r²SCAN gives U3P3S in P21/m a computed band gap of 0.0 eV.

r²SCAN gives Mg2TiSiO6 in R3 a net spin moment of 0.0 μB per atom.

PBEsol+DMFT at 600 K, paramagnetic gives Pt3VO8 in P2/m, monoclinic (double counting: following, kelvin: 600) a maximum single-axis long-lived local moment of the paramagnetic phase from DMFT of 1.0 μ_B and a maximum instantaneous local moment along a single axis (DMFT) of 1.60 μ_B.

r²SCAN+rVV10 predicts that Li2MgCl4 in I-42m, tetragonal has an enthalpy of formation of -2.1 eV per atom.

r²SCAN+U gives Ni2Co2O5 in C2/m a net spin moment of 0.0 μB per atom.

r²SCAN gives Li2CuAs in P63/mmc a density of 4.28 g/cc, an energy above the lowest-energy combination of other phases of -23 meV per atom, an E_coh of 3.07 eV per atom and a DOS at E_F of 0.08 per eV per atom.

r²SCAN gives ThZrO4 in P4/mmm, tetragonal a density of 8.37 g/cc, an energy above the lowest-energy combination of other phases of 130 meV per atom and an E_coh of 7.67 eV per atom.

HSE gives GaI2Br in P2_1/c, monoclinic a computed band gap of 3.7 eV.

r²SCAN predicts that BaCuF4 in Cmc21 has a net spin moment of 0.0 μB per atom.

GGA-PBE predicts that KLiO in C2/c has a volume of 17 Å³/atom.

HSE gives palmierite-type Ba3Nb2O8 an enthalpy of formation of -3.0 eV per atom.

GGA-PBE gives BaMn2S3 in Cmcm, orthorhombic a maximum magnetic moment on an individual atom of 3.17 μ_B, a magnetization of 0.00 T and an energy of the lowest non-ferromagnetic order relative to the ferromagnetic state of -445 meV per magnetic atom.